Calculated properties

Mg2Co3Cu3C2 (P-4m2), at 2.5 GPa; DFT-r2SCAN; change in volume -1.366 %
Li2AsCl (P-6m2), at 8 GPa; DFT-PBEsol; change in volume -17.04 %
Mg₅ZnO₆ (P31m, no. 157), under 10 GPa; DFT-PBEsol; change in volume -12.16 %
PbSrSn2O6 (P-6m2), at 6 GPa; DFT-r2SCAN; change in volume -6.268 %
SnSi₅C₆ (P3m1, no. 156), under 5 GPa; DFT-PBEsol; change in volume -2.342 %
Li2PbSi (P63/mmc), at 1 GPa; DFT-PBEsol; change in volume -3.032 %
Na₂PtO₆ (R3̄, no. 148), under 1.5 GPa; DFT-PBE; change in volume -2.314 %
PbSiP2 (R3m), at 4 GPa; PBE+D3(BJ) (remark: doubtful: the k-mesh, or the interpolation on it, may be too coarse); change in volume -10.93 %
MoSi₇C₈ (R3m, no. 160), under 4 GPa; DFT-PBE; change in volume -1.800 %
Cs₂BaPbCl₆ (P4/mmm, no. 123), under 2 GPa; DFT-PBE; change in volume -8.217 %
CsRbSn₂Cl₆ (P4/mmm, no. 123), under 4 GPa; DFT-PBEsol; change in volume -11.26 %
anatase TiO2 (I41/amd), at 9 GPa; DFT-PBEsol; change in volume -4.675 %
Ba₂BiNbO₆ (P4/mmm, no. 123), under 4.5 GPa; DFT-PBE; change in volume -3.484 %
MgCd₂Mn₃Te₆ (P4/mmm, no. 123), under 2 GPa; DFT-PBEsol; change in volume -3.479 %
Hf₂Nb₂TiC₅ (I4mm, no. 107), under 2 GPa; DFT-PBEsol; change in volume -0.700 %
Mo3Re7 (P3m1), at 7.5 GPa; DFT-PBEsol; change in volume -2.067 %
Bi2ScAlO6 (P4/mmm), at 2 GPa; DFT-PBE; change in volume -1.183 %
SrCeCuO₄ (I4mm, no. 107), under 5 GPa; DFT-PBE; change in volume -3.918 %
In₄P₂AsSb (P4̄m2, no. 115), under 8 GPa; DFT-PBEsol; change in volume -10.47 %
BaInP (I4₁md, no. 109), under 1.5 GPa; DFT-PBEsol; change in volume -3.408 %
Pd8Pb3Si (P-6m2), at 8 GPa; DFT-r2SCAN; change in volume -5.438 %
ZrSi3C2Ge2 (P3m1), at 10 GPa; DFT-PBEsol; change in volume -6.565 %
Zn2Cd3Sn3O8 (P4mm), at 2 GPa; PBE+D3(BJ); change in volume -8.179 %
InTlBi₂ (P3m1, no. 156), under 1.5 GPa; DFT-PBEsol; change in volume -4.011 %
K₃Cl₂I (P6̄m2, no. 187), under 6 GPa; DFT (LDA); change in volume -17.16 %
Li₂BiSbO₆ (P4/m, no. 83), under 9 GPa; DFT-PBE; change in volume -6.379 %
Au₂AgIn₂ (P3m1, no. 156), under 6 GPa; PBE+D3(BJ); change in volume -6.709 %
PbBi₂Te₄ (I4̄m2, no. 119), under 1.5 GPa; DFT-PBEsol; change in volume -3.401 %
Ti₂MoN₃ (P3̄m1, no. 164), under 10 GPa; DFT-PBEsol; change in volume -2.870 %
Mg₄Ga₂O₇ (P6₃/mmc, no. 194), under 8 GPa; DFT-PBEsol; change in volume -4.781 %
SrZn₂Sb₂ (P3̄m1, no. 164), under 8 GPa; DFT-PBEsol; change in volume -11.83 %
BaPbH6 (R-3m), at 12 GPa; DFT-PBEsol; change in volume -19.80 %